Relaxed structures from a DFT study of these cases:
- an O vacancy with added N near the interface of amorphous Hf0.5Zr0.5O2 on amorphous SiO2
- an O vacancy near the interface of amorphous Hf0.5Zr0.5O2 on amorphous SiO2

They can include metastable forms and reference structures, such as a clean host or a free molecule. Learned potentials proposed many of the starting structures, and made any amorphous part.

A periodic cell (Hf20NO149Si35Zr20, charge +2, net moment 1 μB), relaxed in r2SCAN:
225
Lattice="11 0 0 0 11 0 0 0 24.4819" pbc="T T T"
O 7.018 3.655 0.098
Hf 8.016 7.332 0.082
Si 7.984 2.34 0.155
Zr 3.251 10.762 0.176
O 0.668 8.68 0.41
O 1.166 3.267 0.515
Hf 4.317 7.623 0.818
O 7.028 1.226 0.927
O 9.315 2.758 1.022
Zr 10.61 4.657 1.101
O 6.242 8 1.204
Hf 10.776 10.3 1.234
O 1.573 0.249 1.265
O 8.702 5.805 1.387
O 9.032 8.685 1.385
Zr 7.274 10.056 1.471
O 3.981 0.865 1.82
O 3.355 9.233 1.896
O 9.073 0.135 2.005
Zr 2.245 2.131 2.007
O 0.614 5.96 2.286
O 4.24 3.346 2.397
O 3.451 6.704 2.42
Hf 5.704 1.93 2.582
O 7.412 2.99 2.936
O 0.257 9.115 2.925
O 5.847 10.769 2.911
O 0.248 1.607 2.965
Hf 9.285 1.912 3.067
Hf 7.885 4.98 3.086
O 9.824 4.14 3.181
Hf 1.715 7.668 3.2
O 7.586 9.158 3.331
O 1.687 3.597 3.367
Zr 9.388 8.292 3.424
O 5.973 5.484 3.541
Zr 3.762 10.462 3.488
Zr 3.994 5.032 3.554
O 2.648 1.075 3.936
O 8.378 6.631 4.219
Zr 0.377 5.048 4.31
O 8.266 0.631 4.405
O 0.011 7.183 4.496
O 2.829 8.747 4.502
O 5.477 1.648 4.555
O 2.232 6.007 4.596
Hf 1.151 2.061 4.903
Zr 6.74 10.148 4.865
O 10.031 2.387 5.206
O 3.876 3.823 5.229
O 4.722 10.213 5.281
O 7.602 4.404 5.352
O 6.205 8.181 5.436
O 9.29 9.101 5.396
O 0.355 0.18 5.485
O 4.524 6.252 5.556
Zr 6.607 6.218 5.656
O 1.278 3.883 5.84
O 10.179 5.315 5.998
Zr 9.327 0.386 6.1
Hf 4.206 8.304 6.085
Hf 4.504 2.155 6.174
Zr 9.98 7.381 6.311
Zr 9.011 3.689 6.508
Hf 2.809 5.173 6.513
O 2.385 1.494 6.608
O 7.418 10.634 6.76
O 8.15 6.755 7.051
Zr 1.262 10.515 7.116
O 8.509 1.852 7.247
O 0.496 8.405 7.195
O 6.039 2.825 7.348
O 2.894 9.43 7.299
O 3.361 6.908 7.594
O 4.738 0.737 7.757
O 3.575 3.696 7.755
O 1.238 5.687 7.919
O 5.173 8.755 7.888
O 10.424 10.888 7.919
O 5.968 5.723 8.02
Zr 6.853 0.963 8.263
O 0.508 2.986 8.501
O 9.07 4.276 8.494
Zr 2.291 2.28 8.618
Hf 1.698 7.601 8.67
O 2.167 0.286 8.928
Hf 4.072 10.212 8.91
Hf 7.895 6.037 8.965
Hf 5.346 3.829 9.068
O 9.877 6.648 9.25
Hf 4.965 7.293 9.267
Zr 0.066 4.737 9.368
O 6.124 10.437 9.59
O 8.567 1.022 9.707
O 3.242 8.419 9.702
O 6.967 7.601 9.769
O 0.476 9.051 9.84
O 6.285 2.209 9.906
Zr 10.275 10.832 9.924
O 3.787 2.603 10.06
O 7.023 4.574 10.12
N 4.207 5.432 10.064
O 1.148 6.5 10.399
Hf 8.177 2.89 10.514
O 9.123 9.339 10.827
O 1.405 4.021 10.922
Zr 10.41 7.673 10.932
O 0.183 1.168 10.988
O 9.891 3.864 10.995
Zr 7.074 9.367 11.002
O 5.111 8.381 11.241
O 3.898 10.698 11.245
O 3.764 5.337 11.3
Hf 4.102 1.639 11.726
O 8.814 6.645 11.774
Hf 0.242 2.799 12.093
Si 4.138 9.316 12.143
Hf 1.935 5.643 12.194
O 7.192 10.897 12.233
O 8.112 2.355 12.391
O 2.4 2.08 12.617
O 0.449 7.061 12.712
O 2.778 8.756 12.823
O 5.585 1.871 12.931
O 7.109 8.137 12.988
Si 7.104 1.276 13.071
Si 8.254 6.976 13.235
O 5.069 9.709 13.441
O 0.809 4.39 13.502
O 3.065 6.179 13.727
O 0.225 1.824 13.873
Si 1.765 1.455 14.038
O 2.086 10.9 13.97
O 7.656 5.765 14.108
O 9.397 7.754 14.102
Si 10.967 7.43 14.248
Si 6.096 8.689 14.194
Si 2.218 9.343 14.266
O 7.486 1.008 14.613
O 0.774 8.749 14.641
O 5.318 7.37 14.667
O 9.54 4.169 14.877
O 4.88 4.709 14.927
Si 4.196 6.187 14.857
Si 0.107 4.594 14.994
O 2.635 2.14 15.177
O 0.242 6.2 15.234
O 7.075 9.46 15.213
Si 8.19 4.911 15.396
O 3.182 9.119 15.525
Si 7.71 10.887 15.743
O 7.078 3.874 15.943
Si 5.473 3.873 16.198
O 9.263 10.881 16.224
O 4.92 2.354 16.33
O 0.718 3.867 16.277
O 3.557 6.439 16.324
Si 3.406 1.854 16.573
O 8.582 5.939 16.589
O 3.248 0.311 16.956
O 0.364 1.309 17
Si 3.461 9.725 17.004
O 6.906 0.229 17.095
O 4.994 9.507 17.375
Si 10.006 0.559 17.51
Si 0.967 2.771 17.451
O 4.94 4.584 17.566
O 2.566 2.684 17.679
Si 4.346 6.091 17.694
O 5.67 6.993 17.831
O 2.586 8.974 18.121
Si 6.232 10.196 18.12
Si 8.946 5.784 18.16
O 9.134 1.702 18.281
O 8.883 4.231 18.54
O 10.347 6.504 18.513
O 7.181 8.957 18.567
O 10.289 10.442 18.648
O 0.251 3.177 18.839
O 3.333 6.473 18.887
Si 6.659 7.482 18.997
Si 9.667 2.975 19.141
O 7.888 6.49 19.124
Si 2.683 7.905 19.338
O 5.854 0.027 19.447
Si 10.694 7.203 19.936
O 1.212 7.677 19.863
Si 9.792 10.127 20.164
O 9.82 8.521 20.313
O 5.952 7.419 20.438
O 8.304 10.674 20.483
O 3.59 8.488 20.568
Si 6.846 0.332 20.684
O 9.43 2.799 20.733
O 6.977 1.922 20.881
O 10.481 6.112 21.128
O 10.783 10.886 21.211
Si 4.669 7.587 21.387
Si 8.125 2.73 21.682
O 3.925 6.216 21.798
O 6.133 10.726 21.999
O 7.598 4.207 22.055
O 0.914 1.864 22.641
O 1.01 7.486 22.628
Si 0.335 0.331 22.654
Si 10.642 6.554 22.681
O 5.288 8.323 22.718
O 2.498 4.112 22.839
O 5.088 4.152 22.899
Si 3.789 5.114 22.991
O 1.635 10.282 22.97
O 8.399 1.966 23.107
O 9.382 7.403 23.181
Si 6.077 9.668 23.181
Si 6.597 4.566 23.283
Si 1.518 8.683 23.547
Si 1.89 2.794 23.558
O 6.741 6.099 23.681
O 10.782 5.333 23.751
O 10.369 0.048 23.894
O 7.504 9.351 23.879
O 3.09 8.656 23.953
O 3.025 1.797 24.175
O 3.814 5.939 24.376
O 5.248 10.265 24.46

A periodic cell (Hf20NO149Si35Zr20, charge +1), relaxed in r2SCAN:
225
Lattice="11 0 0 0 11 0 0 0 24.4819" pbc="T T T"
O 7.028 3.666 0.096
Hf 7.998 7.362 0.131
Si 8.012 2.356 0.166
Zr 3.235 10.734 0.258
O 0.72 8.616 0.502
O 1.125 3.289 0.583
O 7.05 1.222 0.901
Hf 4.298 7.602 0.917
O 9.32 2.79 1.062
Zr 10.575 4.701 1.162
O 8.672 5.764 1.335
O 6.22 8.039 1.265
Hf 10.75 10.219 1.293
O 1.505 0.229 1.361
O 9.021 8.679 1.478
Zr 7.314 10.094 1.528
O 3.946 0.86 1.879
O 3.424 9.278 1.905
O 9.107 0.179 2.06
Zr 2.203 2.133 2.08
O 4.183 3.315 2.373
O 0.513 6.013 2.413
O 3.342 6.73 2.471
Hf 5.677 1.93 2.603
O 7.394 2.955 2.915
O 5.872 10.838 2.924
Hf 7.769 4.948 3.003
O 0.26 1.722 3.096
Hf 9.303 1.96 3.146
O 0.217 9.107 3.053
O 9.762 4.186 3.23
Hf 1.654 7.647 3.341
O 1.768 3.708 3.407
O 5.843 5.486 3.401
O 7.644 9.279 3.432
Zr 3.826 4.966 3.508
Zr 3.715 10.501 3.546
Zr 9.382 8.318 3.633
O 2.592 1.105 3.979
O 8.245 6.648 4.076
Zr 0.271 5.08 4.442
O 8.332 0.678 4.498
O 2.828 8.794 4.524
O 5.468 1.754 4.601
O 2.181 6.059 4.652
O 10.926 7.159 4.724
Zr 6.732 10.292 4.917
Hf 1.163 2.132 5.037
O 7.465 4.441 5.213
O 9.987 2.509 5.299
O 3.935 3.997 5.291
O 4.734 10.322 5.267
Zr 6.574 6.36 5.441
O 6.209 8.333 5.45
O 9.275 9.008 5.64
O 0.375 0.294 5.733
O 4.556 6.398 5.659
O 1.292 3.998 5.863
O 10.05 5.297 6.198
Hf 4.219 8.459 6.158
Zr 9.327 0.479 6.251
Hf 4.563 2.349 6.266
Zr 8.733 3.752 6.541
O 2.535 1.787 6.598
Hf 2.832 5.323 6.565
Zr 9.894 7.334 6.685
O 7.379 10.754 6.821
O 7.865 6.613 7.083
O 3.033 9.87 7.117
Zr 1.17 10.359 7.296
O 8.514 1.911 7.365
O 0.606 8.356 7.362
O 6.122 3.023 7.508
O 3.22 7.129 7.57
O 4.788 0.94 7.798
O 3.569 3.873 7.885
O 1.23 5.633 7.92
O 5.115 8.858 7.978
O 10.254 10.753 8.059
O 0.245 2.909 8.204
Zr 6.837 1.074 8.354
O 5.648 5.794 8.543
Zr 2.111 2.461 8.569
O 8.802 4.316 8.553
O 2.057 0.458 8.916
O 9.727 6.811 8.935
Hf 1.671 7.433 8.95
Hf 4.029 10.42 8.909
Zr 10.806 4.657 9.1
Hf 7.716 6.125 9.156
Hf 5.249 3.898 9.294
Hf 4.757 7.46 9.382
O 3.038 8.797 9.579
O 6.092 10.542 9.59
O 8.505 1.063 9.834
O 6.796 7.742 9.838
O 0.398 8.92 10.011
Zr 10.11 10.746 10.05
O 6.191 2.22 10.072
O 3.639 2.61 10.109
O 3.211 6.332 10.155
O 6.941 4.596 10.333
O 0.684 6.146 10.345
O 1.417 3.716 10.422
Hf 8.07 2.918 10.682
O 8.983 9.24 10.843
O 9.904 3.762 10.904
Zr 10.366 7.577 11.043
Zr 6.96 9.474 11.018
N 3.985 3.785 11.097
O 0.036 0.951 11.248
O 4.939 8.523 11.286
O 4.034 10.925 11.329
O 8.601 6.434 11.403
Hf 2.285 5.419 11.666
Hf 0.346 2.775 11.877
Hf 4.211 1.886 11.972
Si 4.131 9.556 12.246
O 7.266 10.949 12.305
O 0.92 7.072 12.471
O 8.05 2.438 12.554
O 2.337 1.844 12.672
Si 8.262 6.857 12.929
O 7.18 8.095 12.891
O 2.731 9.181 12.942
O 0.973 4.394 13.075
Si 7.167 1.258 13.238
O 3.451 6.059 13.183
O 5.627 1.784 13.279
O 9.691 7.582 13.351
O 5.194 9.712 13.504
Si 0.221 7.179 13.932
O 0.283 2.353 14.027
O 7.771 5.765 13.978
Si 1.637 1.467 14.125
Si 6.22 8.635 14.159
O 1.243 10.922 14.201
Si 1.986 9.505 14.36
Si 4.298 6.108 14.544
O 9.529 3.992 14.589
Si 0.164 4.213 14.599
O 5.43 7.306 14.587
O 7.702 0.916 14.714
O 4.938 4.615 14.725
O 0.841 8.436 14.706
O 0.191 5.889 14.835
O 2.762 1.873 15.175
Si 8.31 4.829 15.219
O 7.261 9.335 15.19
O 3.067 9.559 15.542
O 7.13 3.885 15.811
Si 7.892 10.747 15.792
O 3.498 6.392 15.945
O 0.723 3.834 16.087
Si 5.528 3.883 16.059
O 4.978 2.38 16.341
O 9.446 10.761 16.282
O 8.787 5.813 16.413
Si 3.462 1.905 16.641
O 0.465 1.338 17.001
O 7.103 0.091 17.145
Si 3.436 9.906 17.074
O 3.276 0.481 17.345
Si 0.987 2.869 17.348
O 4.96 4.708 17.344
O 4.997 9.664 17.286
Si 4.187 6.136 17.404
Si 10.146 0.537 17.54
O 2.594 2.906 17.564
O 5.381 7.166 17.731
Si 8.914 5.727 18.025
O 2.573 8.996 18.07
Si 6.23 10.204 18.151
O 9.236 1.675 18.277
O 8.837 4.195 18.493
O 10.23 6.5 18.544
O 3.083 6.403 18.557
O 0.261 3.295 18.73
O 7.672 6.391 18.747
O 7.005 8.899 18.714
O 10.463 10.463 18.71
Si 6.462 7.388 18.903
Si 9.702 2.998 19.1
Si 2.617 7.835 19.202
O 5.892 0.13 19.428
O 1.165 7.665 19.808
Si 10.643 7.199 19.943
Si 9.85 10.14 20.183
O 9.789 8.532 20.313
O 5.871 7.075 20.371
O 3.616 8.335 20.392
O 8.367 10.743 20.387
Si 6.916 0.398 20.654
O 9.495 2.861 20.706
O 7.058 1.985 20.872
O 10.45 6.136 21.163
Si 4.651 7.502 21.331
O 10.807 10.849 21.29
Si 8.201 2.791 21.684
O 3.83 6.23 21.89
O 6.262 10.779 21.983
O 7.648 4.258 22.073
O 5.318 8.39 22.53
O 0.982 7.522 22.64
Si 0.333 0.295 22.742
O 0.886 1.839 22.735
Si 10.624 6.578 22.721
O 2.506 4.081 22.918
O 5.113 4.18 22.88
O 8.477 2.027 23.112
Si 3.788 5.099 23.062
Si 6.077 9.697 23.134
O 1.647 10.26 23.071
O 9.368 7.428 23.227
Si 6.618 4.597 23.288
Si 1.858 2.785 23.649
Si 1.542 8.644 23.618
O 6.728 6.133 23.701
O 10.799 5.371 23.798
O 7.463 9.353 23.918
O 10.343 10.968 23.95
O 3.12 8.585 23.986
O 2.976 1.787 24.279
O 5.188 10.318 24.35
O 3.854 5.887 24.468

A periodic cell (Hf20NO149Si35Zr20, charge +4, net moment 1 μB), relaxed in r2SCAN:
225
Lattice="11 0 0 0 11 0 0 0 24.4819" pbc="T T T"
Hf 8.008 7.335 0.061
Si 7.989 2.333 0.167
O 6.982 3.618 0.151
Zr 3.226 10.711 0.158
O 0.702 8.588 0.391
O 1.166 3.267 0.507
Hf 4.341 7.606 0.758
O 7.077 1.198 0.982
O 9.309 2.78 1.04
Zr 10.612 4.653 1.073
Hf 10.751 10.2 1.145
O 6.252 8.039 1.224
O 1.528 0.22 1.294
O 8.717 5.819 1.373
O 9.034 8.701 1.38
Zr 7.269 10.038 1.478
O 3.978 0.841 1.801
Zr 2.272 2.091 1.941
O 3.34 9.208 1.863
O 9.195 0.162 2.07
O 0.606 5.945 2.301
O 4.192 3.342 2.439
O 3.487 6.69 2.389
Hf 5.683 1.918 2.574
O 0.313 1.774 2.937
O 0.275 9.079 2.897
O 5.821 10.756 2.905
O 7.396 3.002 2.951
Hf 9.211 1.946 3.084
Hf 7.906 5.008 3.055
Hf 1.724 7.629 3.141
O 9.798 4.15 3.203
O 7.618 9.201 3.349
O 1.501 3.486 3.359
Zr 9.414 8.32 3.445
O 6.013 5.537 3.542
Zr 3.731 10.437 3.467
Zr 4.07 5.085 3.562
O 2.648 1.077 3.926
O 8.398 6.643 4.214
Zr 0.321 5.071 4.343
O 8.236 0.665 4.415
O 2.244 5.936 4.534
O 0.032 7.186 4.526
O 2.838 8.699 4.478
O 5.505 1.638 4.55
Zr 6.707 10.181 4.858
Hf 1.183 2.056 4.963
O 10.042 2.38 5.194
O 3.852 3.796 5.213
O 4.681 10.229 5.277
O 7.595 4.417 5.372
O 6.186 8.203 5.413
O 9.328 9.113 5.412
O 0.373 0.181 5.477
O 4.533 6.24 5.543
Zr 6.641 6.247 5.642
O 1.273 3.901 5.846
O 10.161 5.323 6.029
Zr 9.332 0.374 6.092
Hf 4.195 8.311 6.061
Hf 4.513 2.14 6.153
Zr 9.991 7.394 6.339
Zr 8.997 3.678 6.518
Hf 2.818 5.168 6.503
O 2.41 1.504 6.624
O 7.421 10.625 6.745
O 8.142 6.771 7.064
Zr 1.267 10.504 7.122
O 8.52 1.837 7.245
O 0.516 8.416 7.201
O 6.056 2.844 7.324
O 2.909 9.426 7.307
O 3.399 6.894 7.609
O 4.749 0.758 7.775
O 3.594 3.717 7.774
O 1.261 5.702 7.922
O 5.205 8.78 7.875
O 10.435 10.894 7.914
O 5.955 5.727 8.052
Zr 6.881 0.93 8.276
O 0.562 3.005 8.524
O 9.077 4.27 8.504
Zr 2.328 2.277 8.646
Hf 1.707 7.61 8.683
O 2.181 0.284 8.932
Hf 4.077 10.232 8.929
Hf 5.394 3.798 8.998
Hf 7.923 6.046 8.988
O 9.901 6.656 9.242
Hf 5.017 7.337 9.188
Zr 0.097 4.751 9.388
O 6.128 10.442 9.602
O 8.591 1.026 9.707
O 6.985 7.634 9.728
O 3.271 8.404 9.685
O 6.342 2.227 9.838
O 0.49 9.056 9.836
Zr 10.291 10.846 9.928
O 3.837 2.617 10.091
O 7.011 4.588 10.118
N 4.176 5.438 10.194
O 1.162 6.513 10.426
Hf 8.208 2.911 10.498
O 9.134 9.354 10.829
Zr 10.406 7.692 10.936
O 0.216 1.193 10.966
O 9.925 3.882 10.989
O 1.448 4.061 10.973
Zr 7.082 9.37 11.037
O 5.115 8.367 11.22
O 3.883 10.678 11.227
O 3.883 5.374 11.384
Hf 4.069 1.613 11.76
O 8.793 6.669 11.752
Hf 0.258 2.796 12.111
Si 4.133 9.293 12.131
O 7.207 10.918 12.221
Hf 1.839 5.663 12.29
O 8.122 2.376 12.368
O 2.387 2.123 12.647
O 0.405 7.071 12.738
O 2.774 8.736 12.822
O 5.589 1.886 12.889
O 7.088 8.14 12.982
Si 7.114 1.299 13.059
Si 8.231 6.975 13.227
O 5.068 9.714 13.414
O 0.762 4.419 13.533
O 3.069 6.171 13.72
O 0.213 1.82 13.873
O 2.105 10.91 13.916
Si 1.753 1.457 14.063
O 7.64 5.754 14.084
O 9.359 7.768 14.102
Si 6.085 8.704 14.2
Si 10.924 7.466 14.283
Si 2.21 9.357 14.26
O 7.479 1.035 14.597
O 0.75 8.787 14.621
O 5.301 7.384 14.663
O 9.517 4.18 14.901
O 4.862 4.712 14.931
Si 4.193 6.193 14.876
Si 0.069 4.623 15.045
O 2.61 2.135 15.206
O 7.074 9.488 15.192
O 0.217 6.233 15.257
Si 8.153 4.914 15.398
O 3.158 9.138 15.526
Si 7.712 10.913 15.73
O 7.052 3.867 15.934
Si 5.452 3.873 16.21
O 9.267 10.911 16.198
O 4.895 2.357 16.344
O 0.71 3.894 16.302
O 3.537 6.447 16.33
Si 3.383 1.858 16.608
O 8.528 5.956 16.581
O 3.213 0.317 16.987
O 0.352 1.335 17.007
Si 3.455 9.735 17.012
O 6.915 0.256 17.082
O 5.003 9.54 17.328
Si 9.994 0.574 17.503
Si 0.951 2.791 17.479
O 4.931 4.599 17.571
O 2.55 2.704 17.704
Si 4.322 6.098 17.709
O 5.628 7.025 17.848
O 2.613 8.966 18.139
Si 6.232 10.219 18.098
Si 8.903 5.789 18.152
O 9.12 1.703 18.291
O 8.85 4.234 18.525
O 10.31 6.508 18.485
O 7.176 8.975 18.549
O 10.267 10.432 18.618
O 0.223 3.197 18.859
O 3.308 6.462 18.905
Si 6.642 7.509 18.994
Si 9.636 2.987 19.143
O 7.852 6.494 19.123
O 5.85 0.05 19.425
Si 2.664 7.896 19.355
O 1.178 7.686 19.842
Si 10.662 7.204 19.906
Si 9.774 10.12 20.133
O 9.784 8.516 20.3
O 5.951 7.479 20.447
O 8.302 10.696 20.479
O 3.549 8.462 20.616
Si 6.834 0.333 20.67
O 9.392 2.819 20.738
O 6.942 1.919 20.926
O 10.447 6.101 21.096
O 10.793 10.864 21.173
Si 4.666 7.575 21.396
Si 8.101 2.733 21.698
O 3.96 6.177 21.788
O 6.114 10.678 21.964
O 7.583 4.206 22.116
Si 0.322 0.302 22.617
O 0.898 1.835 22.642
Si 10.629 6.529 22.644
O 1.005 7.449 22.584
O 2.487 4.083 22.817
O 5.292 8.278 22.76
O 5.067 4.113 22.948
Si 3.776 5.088 22.978
O 1.621 10.254 22.976
O 8.398 1.963 23.126
O 9.378 7.381 23.176
Si 6.068 9.655 23.168
Si 6.569 4.54 23.334
Si 1.87 2.778 23.54
Si 1.525 8.633 23.505
O 10.776 5.316 23.732
O 6.698 6.072 23.77
O 10.341 10.995 23.847
O 3.096 8.635 23.916
O 7.496 9.358 23.885
O 2.985 1.775 24.206
O 3.772 5.926 24.36
O 5.224 10.27 24.436

A periodic cell (Hf20NO149Si35Zr20, charge +3), relaxed in r2SCAN:
225
Lattice="11 0 0 0 11 0 0 0 24.4819" pbc="T T T"
O 7.012 3.638 0.125
Hf 8.005 7.323 0.067
Si 7.991 2.331 0.152
Zr 3.23 10.753 0.162
O 0.651 8.652 0.384
O 1.163 3.264 0.519
Hf 4.315 7.613 0.802
O 7.036 1.206 0.921
O 9.323 2.751 1.018
Zr 10.615 4.666 1.084
O 6.237 8.003 1.212
Hf 10.769 10.27 1.203
O 1.56 0.235 1.276
O 8.708 5.793 1.368
O 9.026 8.673 1.377
Zr 7.274 10.038 1.459
O 3.97 0.849 1.812
O 3.32 9.199 1.904
O 9.092 0.129 2.004
Zr 2.246 2.128 1.998
O 0.623 5.96 2.288
O 4.254 3.328 2.392
O 3.467 6.678 2.421
Hf 5.716 1.91 2.544
O 7.422 2.97 2.926
O 0.263 9.095 2.91
O 5.832 10.744 2.888
O 0.278 1.642 2.979
Hf 9.303 1.906 3.053
Hf 7.886 4.957 3.052
O 9.83 4.143 3.178
Hf 1.731 7.661 3.183
O 7.601 9.17 3.334
O 1.741 3.616 3.378
Zr 9.397 8.288 3.417
Zr 3.978 5.003 3.55
O 5.97 5.46 3.538
Zr 3.753 10.449 3.473
O 2.689 1.091 3.96
O 8.356 6.625 4.189
Zr 0.383 5.049 4.308
O 8.283 0.63 4.398
O 5.539 1.612 4.53
O 0.01 7.173 4.497
O 2.831 8.739 4.514
O 2.239 6.004 4.605
Zr 6.736 10.173 4.842
Hf 1.168 2.071 4.901
O 10.045 2.389 5.211
O 3.903 3.806 5.272
O 7.603 4.397 5.345
O 4.705 10.234 5.287
O 6.196 8.203 5.423
O 9.312 9.088 5.395
O 0.375 0.181 5.475
Zr 6.617 6.231 5.581
O 4.529 6.264 5.561
O 1.292 3.885 5.857
O 10.184 5.308 6
Zr 9.343 0.383 6.087
Hf 4.518 2.086 6.109
Hf 4.209 8.314 6.077
Zr 9.985 7.377 6.311
Zr 9.009 3.687 6.495
Hf 2.822 5.175 6.518
O 2.404 1.496 6.614
O 7.435 10.616 6.74
O 8.137 6.725 7.037
Zr 1.268 10.504 7.104
O 8.516 1.843 7.242
O 0.5 8.406 7.194
O 6.036 2.794 7.293
O 2.891 9.394 7.333
O 3.404 6.879 7.653
O 4.742 0.727 7.761
O 3.578 3.764 7.839
O 1.245 5.71 7.937
O 5.191 8.773 7.895
O 10.449 10.897 7.913
O 5.944 5.711 8.078
Zr 6.875 0.923 8.247
O 9.078 4.261 8.509
Zr 2.328 2.266 8.601
O 0.556 2.996 8.563
Hf 1.707 7.625 8.675
O 2.17 0.275 8.934
Hf 4.064 10.228 8.937
Hf 5.408 3.771 8.998
Hf 7.902 6.032 8.956
Hf 4.993 7.323 9.22
O 9.877 6.653 9.255
Zr 0.083 4.755 9.383
O 6.122 10.434 9.61
O 8.598 1.006 9.695
O 3.26 8.412 9.718
O 6.362 2.205 9.834
O 6.977 7.609 9.752
O 0.487 9.057 9.839
Zr 10.301 10.847 9.923
O 3.839 2.543 10.061
O 7.02 4.574 10.125
N 4.276 5.361 10.207
O 1.157 6.526 10.432
Hf 8.222 2.894 10.476
O 9.131 9.356 10.819
Zr 10.398 7.692 10.928
O 0.183 1.191 11.009
O 9.913 3.894 11.007
O 1.416 4.08 10.995
Zr 7.081 9.366 11.023
O 3.683 5.071 11.229
O 3.881 10.678 11.249
O 5.111 8.353 11.254
Hf 4.055 1.616 11.76
O 8.813 6.678 11.793
Hf 0.238 2.808 12.124
Si 4.129 9.294 12.147
O 7.202 10.899 12.238
Hf 1.83 5.69 12.285
O 8.133 2.356 12.356
O 2.37 2.127 12.649
O 0.403 7.099 12.756
O 2.76 8.754 12.838
O 5.592 1.885 12.878
Si 7.114 1.294 13.05
O 7.099 8.15 12.998
Si 8.238 6.985 13.254
O 5.057 9.713 13.439
O 0.783 4.434 13.551
O 3.173 6.163 13.629
O 0.208 1.849 13.905
O 2.096 10.931 13.95
Si 1.749 1.481 14.072
O 7.636 5.756 14.098
O 9.354 7.764 14.156
Si 6.097 8.717 14.208
Si 10.925 7.48 14.301
Si 2.2 9.375 14.271
O 7.475 1.048 14.599
O 0.742 8.806 14.645
O 5.334 7.391 14.69
Si 4.234 6.188 14.844
O 9.532 4.2 14.907
O 4.902 4.707 14.92
Si 0.086 4.637 15.054
O 2.621 2.166 15.204
O 7.08 9.504 15.204
O 0.245 6.247 15.271
Si 8.164 4.924 15.406
O 3.158 9.139 15.528
Si 7.716 10.931 15.735
O 7.073 3.871 15.959
Si 5.47 3.875 16.211
O 9.273 10.927 16.2
O 4.908 2.361 16.348
O 0.714 3.905 16.318
O 3.53 6.425 16.282
Si 3.391 1.872 16.603
O 8.54 5.972 16.582
O 3.211 0.33 16.971
O 0.365 1.339 17.016
Si 3.456 9.748 17.005
O 6.927 0.263 17.097
O 5.004 9.559 17.318
Si 10 0.584 17.508
Si 0.961 2.796 17.487
O 4.925 4.608 17.56
O 2.561 2.712 17.708
Si 4.301 6.103 17.678
O 5.6 7.038 17.833
O 2.61 8.984 18.129
Si 6.232 10.223 18.102
Si 8.906 5.804 18.154
O 9.126 1.722 18.28
O 8.871 4.248 18.519
O 10.301 6.537 18.497
O 7.162 8.969 18.549
O 10.264 10.45 18.633
O 0.235 3.198 18.869
O 3.271 6.465 18.862
Si 6.619 7.503 18.986
Si 9.646 2.997 19.143
O 7.828 6.486 19.108
Si 2.655 7.905 19.339
O 5.835 0.042 19.431
O 1.171 7.714 19.836
Si 10.659 7.224 19.922
Si 9.766 10.138 20.151
O 9.779 8.533 20.311
O 5.933 7.452 20.438
O 8.284 10.697 20.472
O 3.552 8.461 20.588
Si 6.819 0.335 20.679
O 9.389 2.821 20.73
O 6.936 1.923 20.904
O 10.462 6.117 21.105
O 10.767 10.89 21.196
Si 4.652 7.573 21.392
Si 8.093 2.735 21.685
O 3.937 6.182 21.787
O 6.105 10.695 21.981
O 7.567 4.208 22.079
Si 0.318 0.326 22.639
O 0.896 1.859 22.641
O 1.003 7.478 22.599
Si 10.635 6.546 22.659
O 5.267 8.296 22.737
O 2.479 4.101 22.831
O 5.063 4.124 22.945
Si 3.771 5.099 22.991
O 1.62 10.277 22.962
O 8.394 1.965 23.104
O 9.37 7.383 23.171
Si 6.056 9.652 23.174
Si 6.572 4.55 23.313
Si 1.508 8.671 23.524
Si 1.874 2.787 23.553
O 10.789 5.328 23.735
O 6.705 6.083 23.721
O 10.352 0.036 23.88
O 3.075 8.655 23.949
O 7.489 9.34 23.87
O 3.006 1.788 24.177
O 3.775 5.941 24.368
O 5.228 10.254 24.454
